DFT results

We ran PET-OMAD-S (machine-learned potential) on monoclinic Mg2SnS3O in No. 8 and found that its lowest zone-center optical phonon frequency (negative if imaginary) is 80.21 cm^-1.

We ran HSE06 on tetragonal W3VGeSi7 in No. 99 (remark: doubtful: it includes the strain energy of another functional's geometry) and found that its heat of formation is -0.34 eV per atom.

When L12 Pt3In in Pm-3m (+1.2% uniaxial strain along [001]) is calculated with PBEsol (remark: without LO-TO splitting), the top zone-centre optical mode is 186 cm^-1.

When monoclinic ordered Mg0.2Cd0.8Te0.6S0.4 in No. 8 is calculated with PET-OMat-S (machine-learned potential), the heat of formation is -0.62 eV per atom.

When monoclinic ZrPtS3Se in No. 8 is calculated with r²SCAN+rVV10, the lowest zone-center optical phonon frequency (negative if imaginary) is 90.03 cm^-1.

When orthorhombic ordered Ga0.5Al0.5As in No. 25 is calculated with r2SCAN, the calculated bandgap is 1.62 eV.

When Ba4ZnCd in P2/m is calculated with HSE06, the calculated bandgap is 0.00 eV.

When trigonal Ti3Al3Si2C4 in No. 164 is calculated with r2SCAN, the lattice parameter along the a axis is 3.060 Å, the unit-cell edge length c is 17.64 Å, the theoretical density is 3.817 g/cm3 and the average nearest-neighbor distance ⟨d_NN⟩ is 2.181 Å.

When monoclinic strontium hafnium platinum oxide (Sr2HfPtO6) in No. 12 (+1.5% equibiaxial strain in (001)) is calculated with r2SCAN, the volume per atom is 13.2 Å³/atom.

When rhombohedral Zr-Mn-Zn compound Zr2MnZn3 in No. 166 is calculated with WC (remark: doubtful: it includes the strain energy of another functional's geometry), the heat of formation is -0.29 eV per atom.

When monoclinic ordered Cd0.75Zn0.25Se0.25Te0.75 in No. 8 is calculated with PBEsol, the heat of formation is -0.42 eV per atom.

When tetragonal Cu2MnSiSe4 in No. 121 is calculated with LC-ωPBE, the elastic stiffness c44 is 37.51 GPa, the largest on-site spin moment is 4.548 Bohr magnetons, the Voigt-Reuss-Hill Poisson ratio ν_VRH is 0.331, the longitudinal sound speed in the polycrystalline material is 4.662 km s⁻¹, the v_t (polycrystal) is 2.341 km s⁻¹ and the Debye temperature derived from elastic moduli is 282.1 K.

We ran r²SCAN+D3(BJ)-ATM on beta-Al2TiO5 (+0.75% equibiaxial strain in (100)) and found that its ⟨ε_∞⟩ is 3.854 and its directionally averaged long-wavelength refractive index is 1.963. When unstrained Al2TiO5 (Cmcm) is measured, the refractive index is 2.025 (at 589 nm, least principal value).

When orthorhombic ordered Cd0.5Hg0.25Mg0.25S in No. 25 is calculated with PBEsol, the volume per atom is 24.3 Å³/atom.

When triclinic Co2AsPO8 in No. 2 is calculated with r²SCAN+D3(BJ), the electron effective mass m* is 1.13 m_e.

We ran SevenNet-0 (machine-learned potential) on rhombohedral CsIF6 in No. 166 and found that its elastic stiffness c11 is 9.15 GPa, its elastic stiffness c12 is 4.70 GPa, its elastic stiffness c13 is 1.68 GPa, its elastic stiffness c33 is 8.83 GPa and its elastic stiffness c44 is -0.10 GPa.